Computed values

formula & space group & case & method & volume per atom [Å³ per atom] \\
\hline
In2Al3AsP4 & R3m & +0.8% biaxial strain in the (0001) plane & PBEsol & 23.1 \\
S2 Se2 Ti1 W1 & P-3m1 & - & SCAN+rVV10 & 19.5 \\
KHSe & Cc & - & PET-OMAD-S (machine-learned potential) & 33.5 \\
Ga1 Mg1 Pd2 & Fm-3m & - & MS1 & 14.7 \\